Computed values

orthorhombic rubidium lead iodide RbPbI₃ (space group Pnma, no. 62), (010) surface plane, 7.1 Å thick film by GGA-PBEsol → specific surface energy 0.20 J/m2
monoclinic yttrium scandium aluminum nitride YSc₂AlN₄ (space group Cm, no. 8), (010) surface plane, 4.7 Å thick film by revPBE (remark: doubtful: it includes the strain energy of another functional's geometry) → specific surface energy 2.64 J/m2
tetragonal lithium gold oxide LiAuO (space group I4/mmm, no. 139), (100) surface plane, 13.8 Å thick film by r2SCAN+SOC (remark: doubtful: it includes the strain energy of another functional's geometry) → specific surface energy 1.89 J/m2
trigonal PbSiC₂ (space group P3m1, no. 156), (112̄0) surface plane, 3.4 Å thick film by rSCAN (remark: doubtful: it includes the strain energy of another functional's geometry) → specific surface energy 0.95 J/m2
orthorhombic iron nickel boride FeNiB₂ (space group Pmn2₁, no. 31), (100) surface plane, 4.6 Å thick film by PET-OMat-S (machine-learned potential) → specific surface energy 2.79 J/m2
TaNbN2 (space group P-6m2), (11-20) surface, 7.3 Å film by r²SCAN (remark: doubtful: it includes the strain energy of another functional's geometry) → specific surface energy 3.31 J/m2
PtCoO₂ delafossite, (112̄0) surface plane, 5.6 Å thick film by GGA-PBEsol → specific surface energy 1.86 J/m2
monoclinic Sb₄SeTe₅ (space group Cm, no. 8), (010) surface plane, 6.3 Å thick film by PET-OMat-S (machine-learned potential) → specific surface energy 0.26 J/m2
polar orthorhombic HfO₂ (space group Pca2₁, no. 29), (010) surface plane, 15.0 Å thick film by WC (remark: doubtful: it includes the strain energy of another functional's geometry) → specific surface energy 2.02 J/m2
tetragonal Co-Cu compound CoCu₃ (space group P4/mmm, no. 123), (110) surface plane, 5.2 Å thick film by MACE-MPA-0 (machine-learned potential) → specific surface energy 1.62 J/m2
Ag, (111) surface plane, 7.2 Å thick film by SCC-DFTB (tight binding) → specific surface energy 1.11 J/m2 [experiment: Ag (Fm-3m): mean surface energy 1.14 J/m² (crystal-vapour)]
trigonal indium gallium antimonide InGaSb₂ (space group P3m1, no. 156), (112̄0) surface plane, 6.7 Å thick film by DFT-LDA (remark: doubtful: it includes the strain energy of another functional's geometry) → specific surface energy 0.50 J/m2
IrPtSi2 (space group P21/m), (010) surface, 5.3 Å film by SevenNet-l3i5 (machine-learned potential) → specific surface energy 1.55 J/m2
MnPtTe2 (space group P-3m1), (10-10) surface, 14.8 Å film by GGA-PBE → specific surface energy 0.25 J/m2
antifluorite Be₂B, (111) surface plane, 7.9 Å thick film by PET-OMat-S (machine-learned potential) → specific surface energy 1.46 J/m2
orthorhombic vanadium niobium nitride VNbN₂ (space group Cmc2₁, no. 36), (110) surface plane, 7.9 Å thick film by r2SCAN+SOC (remark: doubtful: it includes the strain energy of another functional's geometry) → specific surface energy 3.16 J/m2
monoclinic niobium vanadium oxide NbVO₅ (space group Cm, no. 8), (010) surface plane, 9.3 Å thick film by SevenNet-l3i5 (machine-learned potential) → specific surface energy 0.55 J/m2
baddeleyite-type TiO2 (space group P21/c), (001) surface, 9.9 Å film by GGA-PBEsol (remark: doubtful: the reference from which the result counts may be unsound) → specific surface energy 0.93 J/m2 [experiment: TiO2 (rutile, P42/mnm): mean surface energy 2.2 J/m² (surface enthalpy)]
orthorhombic Zn₅S₂SeTe₂ (space group Imm2, no. 44), (010) surface plane, 6.2 Å thick film by GGA-PBE → specific surface energy 0.31 J/m2
Si2CGe (space group P3m1), (11-20) surface, 6.8 Å film by GGA-PBE (remark: doubtful: it includes the strain energy of another functional's geometry) → specific surface energy 0.32 J/m2
monoclinic GeSiO₄ (space group P2₁/c, no. 14), (010) surface plane, 8.7 Å thick film by GGA-PBEsol (remark: doubtful: it includes the strain energy of another functional's geometry) → specific surface energy 1.21 J/m2
orthorhombic Ti-Ta-Al compound TiTaAl₄ (space group Amm2, no. 38), (010) surface plane, 3.9 Å thick film by optB88-vdW (remark: doubtful: it includes the strain energy of another functional's geometry) → specific surface energy 1.86 J/m2
monoclinic InGaSeTe (space group C2, no. 5), (100) surface plane, 4.2 Å thick film by DFT-LDA (remark: doubtful: it includes the strain energy of another functional's geometry) → specific surface energy 0.27 J/m2
alpha-LiGaO₂, (112̄0) surface plane, 8.7 Å thick film by WC (remark: doubtful: it includes the strain energy of another functional's geometry) → specific surface energy 1.82 J/m2
hexagonal tungsten molybdenum carbide WMoC₂ (space group P6̄m2, no. 187), (112̄0) surface plane, 5.8 Å thick film by PET-MAD-S 1.6 (machine-learned potential) → specific surface energy 3.69 J/m2
trigonal indium gallium arsenide In₂GaAs₃ (space group P3m1, no. 156), (112̄0) surface plane, 6.3 Å thick film by GGA-PBEsol → specific surface energy 0.59 J/m2
orthorhombic titanium silicide TiSi (space group Cmmm, no. 65), (010) surface plane, 6.2 Å thick film by SevenNet-l3i5 (machine-learned potential) → specific surface energy 1.18 J/m2
tetragonal TiHfCN (space group P4/mmm, no. 123), (110) surface plane, 6.7 Å thick film by r²SCAN (remark: doubtful: it includes the strain energy of another functional's geometry) → specific surface energy 1.48 J/m2
orthorhombic Co-Ni-Al compound CoNi₂Al₃ (space group Cmmm, no. 65), (100) surface plane, 4.0 Å thick film by PET-OMat-S (machine-learned potential) → specific surface energy 1.72 J/m2
rhombohedral In₂PAs (space group R3m, no. 160), (112̄0) surface plane, 6.4 Å thick film by DFT-LDA (remark: doubtful: it includes the strain energy of another functional's geometry) → specific surface energy 0.76 J/m2
monoclinic gallium aluminum nitride GaAl₃N₄ (space group Cm, no. 8), (010) surface plane, 6.3 Å thick film by CHGNet 0.3.0 (machine-learned potential) → specific surface energy 1.51 J/m2
orthorhombic B₃SbAs₂ (space group Imm2, no. 44), (010) surface plane, 15.7 Å thick film by SCAN (remark: doubtful: it includes the strain energy of another functional's geometry) → specific surface energy 1.66 J/m2